crystal & symmetry & functional & remark & ΔE$_{f}$ [eV/atom] \\
\hline
CaMgAl$_{2}$ & Fm$\bar{3}$m & MS0 & - & -0.04 \\
Mg$_{4}$Co & I4/m & BEEF-vdW & - & 0.05 \\
Hf$_{2}$NSe & P6$_{3}$/mmc & BLYP & - & -1.24 \\
CsAgS & P4/nmm & r2SCAN & - & -0.74 \\
MgNiZn & Imma & PET-OMat-S (machine-learned potential) & - & -0.27 \\
ordered In$_{0.5}$Ga$_{0.5}$O & C2/c & PBEsol & - & -1.30 \\
MgSn2Bi2 & Cmc21 & PBEsol & - & -0.05 \\
Ag$_{2}$HgSnTeSe$_{3}$ & Cm & PET-OMat-S (machine-learned potential) & - & -0.22 \\
TiNbTaN$_{3}$ & Cm & MS-PBEl & doubtful: it includes the strain energy of another functional's geometry & -1.14 \\
WNbRuCu & P2/m & r2SCAN & - & 0.08 \\
NbW & Pm$\bar{3}$m & RPA@r2SCAN & - & -0.03 \\
Zr$_{2}$PtAl$_{3}$ & Cmmm & r2SCAN+SOC & - & -0.71 \\
Sr$_{3}$PN & Cm & BLYP & doubtful: it includes the strain energy of another functional's geometry & -0.99 \\
Ni$_{2}$Si$_{3}$ & P6$_{3}$/mmc & PBEsol & - & -0.49 \\
ordered Mg$_{0.8}$Zn$_{0.2}$S$_{0.6}$Se$_{0.4}$ & Cm & BLYP & - & -1.41 \\
Ti$_{3}$C$_{2}$Si MAX phase & - & HSE06 & - & -0.98 \\